First-principles data

- Sr$_2$RuCdO$_6$ (C2/m): SevenNet-l3i5 (machine-learned potential) V/N 13.9 Å3/atom